Simulation summary

Sr3Zn2O4I2 in I4/mmm by r2SCAN+rVV10 → density 5.45 g/cm³, energy above competing phases 65 meV/atom, cohesive energy 4.35 eV/atom
Ti2O3Cl2 in I2_13 by r2SCAN → density 1.67 g/cm³, energy above competing phases 77 meV/atom, cohesive energy 5.64 eV/atom
Na2TiO3 in Cmcm by r2SCAN → density 3.09 g/cm³, cohesive energy 5.18 eV/atom [experiment: Na2TiO3 (phase not stated): density = 3.19 g/cm³]
SbBO3 in Cc by r2SCAN+D4 → density 4.47 g/cm³
MoB3P5 in P63mc, no spin by r2SCAN → density 3.97 g/cm³, cohesive energy 5.04 eV/atom
KSrBi in P4/nmm by r2SCAN+rVV10 → density 4.13 g/cm³, energy above competing phases 55 meV/atom, cohesive energy 2.63 eV/atom
K2Cd3Bi4 in Cmce by r2SCAN → density 7.35 g/cm³, energy above competing phases 87 meV/atom, cohesive energy 1.77 eV/atom, states at Fermi level 0.53 per eV per atom
beta-CrPO4 in Cmcm by r2SCAN+U → density 3.93 g/cm³